First-principles data

r²SCAN run on F at the Σ3 (111)[1-10] symmetric tilt grain boundary of bcc W, W-site substitution at the site of greatest compression, GB area per solute 0.70 nm² (remark: this method missed its lab check; the solute relaxes over 1 Å off that site) finished: solute binding energy relative to a substitutional site in bulk W, negative if bound = -2.45 eV